Calculated properties

r²SCAN run on ScNi2Ge3 (I4/mmm), (114) slab, no spin finished: surface formation energy = 1.26 J m⁻²
GGA-PBEsol run on Co2PtTe6 (P-31m) finished: formation energy per atom = -0.30 eV/atom
r²SCAN run on Hf5TaC6 (C2/m), neutral C vacancy (VC), C-rich finished: defect formation enthalpy ΔHf = 1.41 eV
r²SCAN run on MoCrBe4 (P-3m1) finished: maximum magnetic moment on an individual atom = 2.58 μB, net magnetization = 0.00 T, magnitude of the spin polarization at the Fermi level = 0.00 %, ferromagnetic stabilization energy relative to the lowest competing magnetic order = -325 meV per magnetic atom
r²SCAN run on Fe30Pd23 (R-3) finished: density ρ = 9.55 g/cm^3, E_compound − E_competing phases = 92 meV/atom, energy of cohesion = 4.44 eV/atom, DOS(EF) = 0.63 per eV per atom
r²SCAN run on TbMn4Si2 (P42/mnm) finished: density ρ = 6.43 g/cm^3, E_compound − E_competing phases = -30 meV/atom, DOS(EF) = 0.49 per eV per atom
r²SCAN+rVV10 run on Li3LaAs2 (P-3m1) finished: elongation of the equilibrium morphology = 1, ECS flatness = 1.17, fractional area of the dominant set of symmetry-equivalent faces on the Wulff polyhedron = 76 %, ⟨γ⟩_Wulff = 0.76 J m⁻², formation energy of a 5-nanometer particle = -1.051 eV/atom, sphericity of the equilibrium crystal shape = 0.859
r²SCAN run on Sr2ZnTeO6 (C2/m) finished: atomic volume = 12.6 Å^3/atom
r²SCAN run on PrRuSi (P4/nmm) finished: formation energy per atom = -0.82 eV/atom
r²SCAN run on Zn5SeS4 (I-4), (312) slab finished: surface formation energy = 0.52 J m⁻²
r²SCAN+rVV10 run on CuAu-I InAlAs2 finished: calculated electronic band gap = 1.24 eV
r²SCAN+rVV10 run on Pb7Bi4Se13 (C2/m) finished: shear elastic modulus = 21 GPa, Young's modulus of elasticity = 55 GPa
a fit to the RPA's screening (on r²SCAN's bands) run on monoclinic SrAl2O4 finished: inverse screening length = 1.37 Å⁻¹
r²SCAN run on Pd2In (Pnma), neutral Pd vacancy (VPd) finished: change in total supercell magnetisation on introducing a vacancy = 0.00 μB
r²SCAN+U run on LiMn4O8 (Cm) finished: B0 = 119 GPa
r²SCAN run on ZrTa3B4 (Pmm2) finished: shear elastic modulus = 201 GPa, Young's modulus of elasticity = 481 GPa
r²SCAN run on YHfN2 (R-3m), B interstitial defect (B_i) finished: ΔM_tot of the cell on adding one B atom = 0.00 μB
r²SCANh run on Ag8PbCd15Ga8S32 (P1) finished: magnetization M = 0.00 μB per atom
GGA-PBEsol run on Cr3C2 (Cmcm) finished: magnetization M = 0.00 μB per atom
r²SCAN run on Hf3HgN (Cmcm), neutral N vacancy, N-rich finished: defect formation enthalpy ΔHf = 4.81 eV
r²SCAN run on La3Pt8Ga3 (C2/m), neutral La vacancy, La-rich finished: defect formation enthalpy ΔHf = 4.81 eV
r²SCAN run on Cu2MgIn2S5 (C222) finished: atomic volume = 21.5 Å^3/atom
r²SCAN run on Th2Au2In (P4/mbm), face: (0 0 1) finished: surface energy of the most stable (001) termination = 1.32 J m⁻², work function Φ of the (001) surface (lowest-energy termination) = 4.23 eV
r²SCAN+DMFT at 600 K run on InIrO4 (P21/c), double counting: following, kelvin: 600 finished: magnetic-ion share of the DMFT DOS at the gap edge where that share is smaller (0 if gapless or if a wide band sets the gap) = 0.00 %